DFT results

We ran MACE-MPA-0 (machine-learned potential) on monoclinic Rh2SnSiS2 (P21) (2 + 2 superlattice) and found that its Debye temperature from elastic constants is 344.6 K.